Computed values

[PBEsol] Heusler Co2FeSi, vanadium incorporated on the Fe sublattice, 1-in-8 replacement: total magnetization of the cell = 39.92 Bohr magnetons, maximum local spin moment = 2.708 Bohr magnetons
[TPSS] AlBN2 [P3m1, #156], Fe incorporated on the Al sublattice, -1.6% biaxial strain in the (0001) plane, 1/9 doping: total magnetization of the cell = 5 Bohr magnetons, maximum local spin moment = 3.485 Bohr magnetons
[PW91] Cd3Se2Te [P3m1], Bi substituting for Te, 1 in 4 (remark: doubtful: the moment doesn't fit the electron count, so bands are partly filled on this k-mesh): total magnetization of the cell = 0.667 Bohr magnetons, maximum local spin moment = 0.357 Bohr magnetons
[PBE] CdSnF6 [R-3, #148], neutral Sn monovacancy, (0001)-oriented, in-plane biaxial strain of +1.2%, supercell size 32 atoms (remark: doubtful): total magnetization of the cell = 4.001 Bohr magnetons
[PBE] CuAg3Cl4 [P-43m, #215], Co incorporated on the Cu sublattice, 1-in-4 replacement (remark: doubtful: the moment doesn't fit the electron count, so bands are partly filled on this k-mesh): total magnetization of the cell = 2.37 Bohr magnetons, maximum local spin moment = 2.159 Bohr magnetons
[PBEsol] LiC [Immm], neutral H interstitial, under -1.2% of biaxial strain in the (001) plane, 32-atom cell: total magnetization of the cell = 0.994 Bohr magnetons, maximum local spin moment = 0.199 Bohr magnetons
[PBE] AgCrSSe [R3m, #160], Sb incorporated on the Se sublattice, 1-in-7 replacement: total magnetization of the cell = 20 Bohr magnetons, maximum local spin moment = 2.700 Bohr magnetons
[PBEsol] Rb4MoS4 [P-43m, #215], neutral S-on-Mo antisite defect, simulation box of 36 atoms: total magnetization of the cell = 3.999 Bohr magnetons, maximum local spin moment = 0.963 Bohr magnetons
[PBE] InGa3P2As2 [Pmm2], neutral P vacancy (next to 2 Ga and 2 In), under +1% of biaxial strain in the (001) plane ({001} on the underlying tetragonal axes), 32-atom cell (remark: doubtful): total magnetization of the cell = 0.444 Bohr magnetons, maximum local spin moment = 0.038 Bohr magnetons
[r2SCAN] LiInO2 [I41/amd, #141], Ti incorporated on the In sublattice, 12.5% Ti doping (remark: doubtful): total magnetization of the cell = 0.393 Bohr magnetons, maximum local spin moment = 0.368 Bohr magnetons
[PBE] ZnS [P3m1], neutral Zn vacancy (site 1 of 8), 48-atom cell (remark: doubtful: the moment doesn't fit the electron count, so bands are partly filled on this k-mesh): total magnetization of the cell = 0.875 Bohr magnetons, maximum local spin moment = 0.098 Bohr magnetons
[PBEsol] TaNbCo4 [F-43m], Hf substituting for Ta, 1 in 4 (remark: doubtful): total magnetization of the cell = 4.168 Bohr magnetons
[optB88-vdW] SrAu2O4 [I41/a], neutral Sr vacancy, 28-atom cell: total magnetization of the cell = 2 Bohr magnetons, maximum local spin moment = 0.168 Bohr magnetons
[PBE+D3(BJ)] Al3AsSb2 [P3m1, #156], Se incorporated on the Sb sublattice (site 3 of 4), 1-in-12 replacement (remark: doubtful): total magnetization of the cell = 0.000 Bohr magnetons, maximum local spin moment = 0.000 Bohr magnetons
[LDA] MgInAlO4 [R3m, #160], Pb incorporated on the Al sublattice, 1-in-4 replacement (remark: doubtful): total magnetization of the cell = 0.001 Bohr magnetons, maximum local spin moment = 0.000 Bohr magnetons
[r²SCAN+rVV10] cinnabar CdTe [P3121], Mn substituting for Cd, 8.33% Mn: total magnetization of the cell = 5 Bohr magnetons, maximum local spin moment = 4.356 Bohr magnetons
[TPSS] Zr3Ge3N8 [C2], Ga substituting for Ge (site 2 of 2), 1 in 6: total magnetization of the cell = 1.002 Bohr magnetons, maximum local spin moment = 0.168 Bohr magnetons
[r2SCAN] CdZn2O3 [R3, #146], N incorporated on the O sublattice (site 2 of 4), 4.17% N doping: total magnetization of the cell = 1 Bohr magnetons, maximum local spin moment = 0.328 Bohr magnetons
[PBE] Sb3V3N8 [R3, #146], C incorporated on the N sublattice (next to 3 V), 1-in-16 replacement: total magnetization of the cell = 0.997 Bohr magnetons, maximum local spin moment = 0.245 Bohr magnetons
[PBE] K2MnV2O7 [P-421m, #113], neutral K monovacancy, simulation box of 24 atoms: total magnetization of the cell = 9 Bohr magnetons, maximum local spin moment = 4.551 Bohr magnetons
[PBEsol] ZrCoH3 [Cmcm, #63], Ni incorporated on the Co sublattice, 25% Ni doping (remark: doubtful): total magnetization of the cell = 1.194 Bohr magnetons
[PBEsol+D3] Ga2SeS [P3m1, #156], neutral Ga-on-Se antisite defect (site 4 of 4), simulation box of 48 atoms (remark: doubtful): total magnetization of the cell = 0.003 Bohr magnetons, maximum local spin moment = 0.001 Bohr magnetons
[PW91] Rb2BrI [P4/mmm, #123], Se incorporated on the I sublattice, 1-in-8 replacement: total magnetization of the cell = 1 Bohr magnetons, maximum local spin moment = 0.887 Bohr magnetons
[r2SCAN] W3MoS2Se6 [P3m1, #156], I incorporated on the S sublattice (next to 3 Mo), 1-in-6 replacement (remark: doubtful: the moment doesn't fit the electron count, so bands are partly filled on this k-mesh): total magnetization of the cell = 0.564 Bohr magnetons, maximum local spin moment = 0.130 Bohr magnetons
[PBE] 2H-WSe2 [P63/mmc], neutral W vacancy, under +0.8% of biaxial strain in the (0001) plane, 24-atom cell (remark: doubtful: the moment doesn't fit the electron count, so bands are partly filled on this k-mesh): total magnetization of the cell = 0.689 Bohr magnetons, maximum local spin moment = 0.103 Bohr magnetons
[PBE] Sc2GaAlO6 [R3], Pb substituting for Sc (site 1 of 2), 1 in 8: total magnetization of the cell = 1 Bohr magnetons, maximum local spin moment = 0.220 Bohr magnetons
[SCAN] MgZn2O3 [Imm2, #44], Mn incorporated on the Zn sublattice, 10% Mn doping: total magnetization of the cell = 5 Bohr magnetons, maximum local spin moment = 4.414 Bohr magnetons
[PBEsol] HfTi3O8 [Immm], V substituting for Ti (site 1 of 2), 1 in 9: total magnetization of the cell = 1 Bohr magnetons
[RPBE+D3] InGa3P4 [R3m], neutral Ga-on-P antisite (site 3 of 4), 32-atom cell: total magnetization of the cell = 0.083 Bohr magnetons, maximum local spin moment = 0.010 Bohr magnetons
[PBEsol] HgZn2Sn3P6 [P-4m2], Nb substituting for Sn (site 2 of 2), 1 in 6 (remark: doubtful: the moment doesn't fit the electron count, so bands are partly filled on this k-mesh): total magnetization of the cell = 0.776 Bohr magnetons, maximum local spin moment = 0.655 Bohr magnetons
[PBE+D3] MgAl2S2Se2 [R-3m, #166], In incorporated on the Mg sublattice, -2.4% biaxial strain in the (0001) plane (indexed on the ordered cell), 1 in 4 (remark: doubtful): total magnetization of the cell = 0.378 Bohr magnetons, maximum local spin moment = 0.117 Bohr magnetons
[rSCAN] SnSiO4 [Cmmm, #65], neutral Si monovacancy, 24-atom supercell at +0.8% (001) epitaxial strain, {001} in tetragonal indexing: total magnetization of the cell = 4 Bohr magnetons, maximum local spin moment = 0.548 Bohr magnetons